DFT results

crystal	symmetry	theory	magnetic moment per atom [Bohr magnetons per atom]
BaNb2O5	Cmmm	r²SCAN	0.0